First-principles data

With rev-vdW-DF2//r2SCAN+rVV10, we obtain for HCOOH on am-HfO2 with a surface OH concentration of 6.7×10¹⁴ cm⁻² (coverage 0.84 per nm², reacted: split into CHO2 (on Hf) and H (on O), 1 O-H bond opened) (remark: not checked against measurements; one small patch, and a learned potential made the glass; other products may be lower) a reactive adsorption energy from the gas (negative if exothermic) of -1.08 eV.
Calculations on a single Sb atom on free-standing graphene with a V4 pore formed by removing a C atom together with its three nearest neighbours, 6 rim atoms each capped by one H (at the minimum-energy position) with r2SCAN+rVV10 yield a distance from the sheet's mid-plane of 1.73 Å, a Bader charge of Sb of 0.72 e, a Hirshfeld moment of Sb of 0.82 μB, a net spin moment of 1 μB and a shortest Sb-C distance of 2.17 Å.
Calculations on a C atom (in C2H3O2; bonded to 3 H and C) of reacted acetic acid (split into C2H3O2 (on Mg) and H (on O)) on clean MgO(100) (θ = 0.71 nm⁻²) with r2SCAN ΔSCF on r2SCAN+rVV10 geometries (remark: other products may be lower) yield a core-level C 1s binding energy (from the vacuum level of the adsorbate-free surface, calibrated to one measured line) of 289.85 eV.
Calculations on an O atom (bonded to 1 In and 2 Zn at 1.91 to 2.09 Å) in amorphous InZnO_x (In/Zn = 1/1) (quenched structure 2, no defects) with r2SCAN with semicore states (remark: such values missed their lab check; a learned potential made the glass) yield a quadrupole coupling C_Q of ¹⁷O of 3.06 MHz.
Calculations on an ordered monolayer of the thiol C2H6S (R-SH → RS* + ½ H2, R = ethyl) on bare Co(0001) with r2SCAN+rVV10 on rev-vdW-DF2 geometries (remark: not checked against measurements; a small difference, which magnifies errors) yield a reaction energy per added molecule (on going from 3.81 to 4.76 per nm², negative if favourable) of -1.8 eV and a reaction energy per added molecule (on going from 4.76 to 5.44 per nm², negative if favourable) of -1.5 eV.
Calculations on the reaction Al (second layer) + Ge (top layer) → Al (top layer) + Ge (second layer) (direct exchange between the top two layers; the two bonded atoms swap places directly, with no adatom or vacancy to help) on clean Ge(001)-(2×1) (2.56 nm² supercell) with transition-state theory on HSE06-D3(BJ)//r2SCAN+rVV10 (remark: not checked against measurements; its electronic state is in doubt) yield a log10 of the rate constant of crossing the barrier in s⁻¹ (300 °C) of 0.8, a log10 of the rate constant of crossing the barrier in s⁻¹ (400 °C) of 2.7 and a log10 of the rate constant of crossing the barrier in s⁻¹ (500 °C) of 4.1.
With r2SCAN on r2SCAN+rVV10 geometries, we obtain for a C atom (in C11H24N3Zr; bonded to 3 H and N; C-N 1.47 Å; one of 4 alike) of reacted ZrCp(NMe2)3 (turned into C11H24N3Zr (with H from the slab, on O)) on Si(100)(2×1) with 0.5 ML OH and 0.5 ML H paired on each dimer, with OH confined to one side of the row (θ = 0.85 nm⁻²) (remark: other products may be lower) a Bader charge of C (ground state) of 0.31 e, a Bader charge of C (with the core hole, counting its charge) of -0.78 e, an adsorbate's gain of Bader electrons with the core hole (which overstates the charge transfer) of 0.09 and a range of the initial-state C 1s shifts over the like atoms (highest less lowest) of 0.30 eV.
With RPBE, we obtain for Ir(111)-supported Ag3 cluster (lowest-energy structure found, unreacted with the surface) (remark: the same calculation in r2SCAN+rVV10 missed its lab check) a binding energy per atom against isolated adatoms (positive if bound) of 0.03 eV, an energy to detach one atom as an isolated adatom of 0.09 eV, an energy per atom relative to the bulk metal of -0.06 eV and a binding energy per atom against free atoms (positive if bound) of 2.07 eV.
With PBEsol on r2SCAN+rVV10 geometries, we obtain for the (21-30)-plane 180° domain wall of wz-Al0.954B0.046N (IDB* inversion domain boundary, kinks every 2½ unit cells, wall step by motion of these kinks, one realization of random disorder on 216 sites) (remark: not checked against measurements) a wall energy of 259 mJ/m².
Calculations on an O atom (neighbours Zn at 2.01 Å (which has 4 O), Ga at 2.09 Å (5 O), In at 2.16 Å (6 O), In at 2.31 Å (6 O); 2.51 Å from the defect) at interstitial H (charge 0; as H on metal; nearest metals Zn at 1.7 Å, Ga at 1.9 Å, In at 2.9 Å, Ga at 3.1 Å and In at 3.1 Å) in amorphous multicomponent oxide with In, Ga and Zn cations in a mole ratio of 2:2:1 with LAK on r2SCAN geometries (remark: a learned potential made the glass; the structure isn't a minimum in HSE06; this form is never the stable one in HSE06) yield a net s spin on the atom (in its PAW sphere) of 0.003 electrons and a net p spin on the atom (in its PAW sphere) of 0.121 electrons.
With DFT-PBEsol, we obtain for the band of the O-H stretch of hydrogen-bonded OH bonded to Si (12 modes per cell) on OH-terminated 4H-SiC(0001) (one OH per surface Si atom) (1.0 nm² surface cell) (remark: not checked against measurements; an idealized termination) an infrared intensity (per cell, field normal to the surface) of 100 km/mol.
Calculations on RuO4 adsorbed on a full inhibitor layer of methanesulfonic acid (bound by MeSO3H + OH* → CH3SO3* + H2O; 0.7 per nm²) on methyl-functionalized amorphous SiO2 (model of SiOCH) with 2.8 Si-CH3/nm² and 1.4 OH/nm² (surface cell area 1.45 nm², p = 10 Pa) with transition-state theory on rev-vdW-DF2//r2SCAN+rVV10 (remark: not checked against measurements; one patch of a glass that a learned potential made; the slab may have a lower form; with estimated vibrations) yield a log10 of the equilibrium fractional coverage by the intact molecule, ignoring reactions (250 °C) of -8.3.
With ωB97M-V//ωB97X-D3(BJ), we obtain for the unimolecular gas-phase decomposition of the rearranged CrS2 monocation to CrS + S⁺ (remark: not checked against measurements; unsure, as CCSD(T) disagrees; spin-contaminated) a dissociation energy at 0 K of 7.07 eV.
With ωB97X-D3(BJ), we obtain for gaseous H2S2 (name: disulfane) a zero-point energy of 0.515 eV.
Calculations on the gas-phase reaction Ta(NEt)(OtBu)3 → Ta(NEt)(OH)(OtBu)2 + Me2C=CH2 with r2SCAN-D4//PBE0-D3(BJ) (remark: not checked against measurements) yield a reaction enthalpy at 298 K of 77.8 kJ/mol.
With HSE06+rVV10 on r2SCAN+rVV10 geometries, we obtain for a lone platinum (Pt) atom on free-standing pristine monolayer h-BN, lattice stretched 2% in both in-plane directions (remark: the same calculation in r2SCAN+rVV10 missed its lab check) a binding energy (at its deepest site, against the free atom, positive if bound) of 1.69 eV and an energy relative to the free atom (at the transition state for passing through) of 4.30 eV.
Calculations on the displacement of one H2O from [Zn(H2O)6]²⁺(aq) by C4H4O4²⁻(aq) to form [Zn(C4H4O4)(H2O)5](aq) (ligand, in any protonation state: succinate) with r2SCAN-D4/SMD//B3LYP-D4 with 12 explicit outer waters (remark: the same calculation in ωB97M-V/SMD missed its lab check; the method's mean absolute error on like measurements is 1.9 log units) yield a log10 of the binding constant at 25 °C of 6.2.
Calculations on the gas-phase ion-pair formation e⁻ + BH(OtBu) → BH⁻ + OtBu⁺ (rearranged) + e⁻ with ωB97M-V//ωB97X-D3(BJ) (remark: not checked against measurements) yield a thermochemical threshold energy at 0 K of 10.78 eV.
With DFT-PBEsol, we obtain for polar orthorhombic (Pca21) Hf0.5Zr0.5O2 with Sc on 6.25% of the cation sites and compensating vacancies on 1.56% of the O sites (biaxially strained (+3%) (001) film, single Hf15Zr15Sc2O63 SQS, coherent polarization reversal, O-crossing path through Pbcm (cation planes traversed)) (remark: the same calculation in r2SCAN+rVV10 missed its lab check; real films switch at far lower fields) an intrinsic coercive field from the path's steepest slope (forward) of 16.0 MV/cm and an intrinsic coercive field from the path's steepest slope (backward) of 15.7 MV/cm.
Calculations on an ordered monolayer of the thiol C12H26S (R-SH → RS* + ½ H2, R = dodecyl) on Pt(111) (clean surface) (grafting density 5 molecules/nm², 1 per simulation cell) with rev-vdW-DF2 (remark: this kind of calculation missed its lab check; such tilts were far too large) yield a tilt of the tails from the surface normal of 32 degrees.
Calculations on InMe3 adsorbed on TiN(111), with a full layer of O in the places of the next N, and H on one O in three (coverage 1.08 × 10¹⁴ cm⁻², molecular state) with r2SCAN+rVV10 (remark: an idealized termination) yield a shortest bond from adsorbate In to surface O of 2.34 Å and a largest change in In-C bond length on adsorption of 0.024 Å.
With transition-state theory on rev-vdW-DF2//r2SCAN+rVV10, we obtain for the reaction SiMe3(NMe2) → SiMe3* + NMe2* (SiMe3(NMe2) = (dimethylamino)trimethylsilane) on a-InGaZnO4 with an OH site density of 6.9 sites/nm² (surface cell area 1.16 nm², p = 10 Pa) (remark: this method missed its lab check on sticking probabilities; a lower path may exist; one patch of a glass that a learned potential made; the slab has a lower form; with estimated vibrations) a log10 of the rate constant of the reaction from the adsorbed state in s⁻¹ (250 °C) of 3.1.
With LAK on r2SCAN geometries, we obtain for a Zn atom (neighbours O at 1.94, 2.02 and 2.02 Å; H at 1.80 Å; nearest metal Ga at 2.78 Å; 1.8 Å from the defect) at an O vacancy holding one H (charge 0; as H on metal; the missing O was bonded to 2 Ga and 1 Zn; nearest metals Ga at 1.7 Å, Ga at 2.1 Å, Zn at 2.2 Å, Ga at 3.1 Å and Ga at 3.3 Å) in amorphous GaZnO_x (Ga/Zn = 2/1) (remark: not checked against measurements; a learned potential made the glass; it may ionize in a larger cell; the isotropic part lacks core polarization; this form is never the stable one in HSE06) an isotropic ⁶⁷Zn hyperfine coupling of 46.9 MHz, a principal ⁶⁷Zn hyperfine value (smallest in size) of 44.6 MHz, a principal ⁶⁷Zn hyperfine value (middle in size) of 45.4 MHz and a principal ⁶⁷Zn hyperfine value (largest in size) of 50.6 MHz.
With B2GP-PLYP-D3(BJ)//ωB97X-D3(BJ), we obtain for the ionizing collision of an electron with a free WH2F molecule producing WHF + H⁺ + 2e (remark: not checked against measurements) a thermochemical threshold energy at 0 K of 16.58 eV.